| Crystal | Space group | Case | Functional | Hole eff. mass (directional harmonic avg.) [m₀] |
|---|---|---|---|---|
| orthorhombic PbSSeZn | Pmm2, No. 25 | - | DFT-PBEsol | 0.529 |
| rhombohedral Nb<sub>2</sub>O<sub>6</sub>Pb | R3, No. 146 | biaxial ε<sub>∥</sub> = +0.5%, (0001) plane | DFT-PBEsol | 2.316 |